First-principles data

According to B3LYP-D4/C-PCM with no outer waters, [Ru(NO3)(H2O)5]⁺(aq) (octahedral, singlet, ligand bound by 1 O; ligand, in any protonation state: nitrate) has a bond length from Ru to the ligand's O of 2.075 Å, a shortest bond length from Ru to water of 2.134 Å and a longest bond length from Ru to water of 2.139 Å.